DFT results

[r²SCAN] NaLi3Au4Br8 [R-3m], -1.2% biaxial strain in the (0001) plane: calculated band gap = 2.91 eV
[LAK] TlGaSeTe [P-6m2, hexagonal] (remark: doubtful: it includes the strain energy of another functional's geometry): E_form = -0.25 eV/atom
[GGA-PBEsol] Ti₃Cu₄SiGe [P-6, hexagonal]: atomic volume = 13.6 A^3/atom
[GGA-PBEsol] CaLaAuSSe₂ [Cmcm, orthorhombic]: calculated band gap = 1.11 eV
[SCAN0] Cs₂CAs₂ [I4/mmm, tetragonal]: photon energy at which the absorption coefficient reaches 10 μm⁻¹ = 3.059 eV, power reflection coefficient at 589 nm = 13.04 %, real refractive index (589 nm) = 2.131, extinction coefficient k at 589 nm = 0.000, real refractive index (193 nm) = 1.905, extinction coefficient k at 193 nm = 0.710
[HSE] ordered BaLaSb₀.₇₅As₀.₂₅ [Amm2, orthorhombic] (remark: doubtful: it includes the strain energy of another functional's geometry): E_form = -1.02 eV/atom
[r²SCAN] strontium lead tin oxide (SrPbSn₂O₆) [I-42m, tetragonal], +1.5% biaxial strain in the (100) plane: conduction-band effective mass = 0.40 m0
[GGA-PBEsol] Mg5ZnSe3Te3 [P3m1], +0.75% biaxial strain in the (11-20) plane: atomic volume = 29.0 A^3/atom
[rigid-ion Morse (force field)] zinc tin oxide (ZnSn₂O₅) [C2/c, monoclinic]: minimum optical phonon frequency ω_min at the Γ point (imaginary modes negative) = -69.35 cm^-1
[HSE06+D3] ordered BCl₀.₅Br₂.₅ [Pm, monoclinic], at 1 GPa: atomic volume = 28.9 A^3/atom
[r2SCAN+D3(BJ)] cesium lutetium indium iodide (Cs₂LuInI₆) [P4/mmm, tetragonal] (remark: doubtful: it includes the strain energy of another functional's geometry): E_form = -1.57 eV/atom
[MACE-MPA-0 (machine-learned potential)] niobium ruthenium germanide (Nb₅RuGe₂) [P-4m2, tetragonal]: E_form = -0.32 eV/atom
[rev-vdW-DF2] HfZr2Se6 [P-31c]: energy relative to the P-31m ordering with 67% unlike pairs = -0.018 meV/atom
[r²SCAN] intermetallic Sc₂RuAu [P4₂/mmc, tetragonal]: atomic volume = 17.8 A^3/atom
[DFT-LDA] hafnium ruthenium germanide (HfRuGe) [P-62m, hexagonal] (remark: doubtful: it includes the strain energy of another functional's geometry): E_form = -0.79 eV/atom
[rVV10] CrPd2Ag [P4/mmm]: total magnetic moment per atom = 0.88 μB per atom
[GGA-PBEsol] intermetallic Mn₃Co [I4/mmm, tetragonal]: cell parameter a = 3.443 angstrom, cell length c = 13.73 angstrom, density = 9.133 g/cc, mean nearest-neighbour distance = 2.427 angstrom
[DFT-LDA] intermetallic BaRh₃Sn₂ [P6/mmm, hexagonal], -2% biaxial strain in the (11-20) plane (remark: doubtful): D(E) averaged from about 0.2 eV below to about 0.2 eV above E_F = 0.340 states/eV per atom
[PBEsol+D3(BJ)] Au2CdSiS3Te [Cm] (remark: doubtful: it includes the strain energy of another functional's geometry): E_form = -0.18 eV/atom
[rVV10] PbZnTe2 [R3m], +2% biaxial strain in the (0001) plane (remark: without LO-TO splitting): highest-frequency Γ mode without LO–TO splitting = 181 cm^-1
[MACE-MPA-0 (machine-learned potential)] TiTaPt2AlCu3 [Pmm2], -1% biaxial strain in the (001) plane: atomic volume = 14.4 A^3/atom
[GLLB-SC] monoclinic Ga2S3 [Cc], +1.2% biaxial strain in the (001) plane: calculated lowest direct bandgap = 3.400 eV; vs experimental value: unstrained Ga2S3 (Cc): band gap 3.2 eV
[HSE06+BSE] BN [Fmm2, orthorhombic], +4.5% shear strain between [100] and [010]: binding energy of the first direct exciton = 0.695 eV, excitation energy of the lowest-lying bright excitonic state = 5.044 eV, n(589 nm) with excitonic effects = 2.203; vs experimental value: unstrained BN (cubic, F-43m): refractive index 2.097 (at 712.5 nm, 300 K); unstrained BN (hBN, P63/mmc): exciton binding energy 149 meV (single crystal, optical absorption and cathodoluminescence)
[MACE-MPA-0+D3(BJ) (machine-learned potential)] CsMg₃ZnPAs₂ [Pmm2, orthorhombic]: minimum optical phonon frequency ω_min at the Γ point (imaginary modes negative) = 48.79 cm^-1
[r²SCAN] K4CdZnSn2 [C2/m], C2/m order with 33% unlike pairs: energy relative to the C2/m ordering with 100% unlike pairs = 0.162 meV/atom
[r²SCAN] Y2FeC2 [C2/m], +1.5% biaxial strain in the (001) plane: calculated band gap = 0.00 eV
[WC] intermetallic NiFe [Pm-3m, cubic]: D(E) averaged from about 0.2 eV below to about 0.2 eV above E_F = 1.572 states/eV per atom, avg. Fermi velocity v_F = 2.643 10⁵ m/s, spin polarization near the Fermi level = -78.07 %, maximum atom-resolved spin moment = 2.727 μ_B; vs experimental value: Fe0.5Ni0.5 (alloy, Fm-3m): ordered moment 2.6 μB (for Fe, neutron diffraction and magnetometry)
[HSE] Ni2Au2Sn3 [Amm2]: calculated band gap = 0.00 eV
[HSE] intermetallic Au₉CuAg₂ [Cmmm, orthorhombic]: D(E) averaged from about 0.4 eV below to about 0.4 eV above E_F = 0.227 states/eV per atom
[PET-OMat-S (machine-learned potential)] KAuH3 [I4/mmm] (remark: without LO-TO splitting): highest-frequency Γ mode without LO–TO splitting = 1846 cm^-1
[HSE] ScGaB₂O₆ [R-3, rhombohedral]: atomic volume = 9.3 A^3/atom
[GGA-PBEsol] ordered Hf₀.₅Ti₀.₅Si₂ [F222, orthorhombic]: atomic volume = 14.8 A^3/atom